DFT results

Q: What does r2SCAN-D4//ωB97X-D3(BJ) give for gaseous TiCl3(NMe2) (name: trichloro(dimethylamido)titanium) (remark: not checked against measurements)?
A: The vertical ionization energy is 9.06 eV, the adiabatic ionization energy is 8.49 eV, the vertical electron affinity is 1.20 eV, the adiabatic electron affinity is 1.77 eV and the anion vertical detachment energy is 2.07 eV.

Task: estimate the ωB97M-V//ωB97X-D3(BJ) result for gaseous GaMe(iBu) (name: isobutyl(methyl)gallium) (remark: not checked against measurements).
Answer: vertical ionization energy 6.72 eV, adiabatic ionization energy 5.62 eV, vertical electron affinity 0.56 eV, adiabatic electron affinity 1.07 eV and anion vertical detachment energy 1.36 eV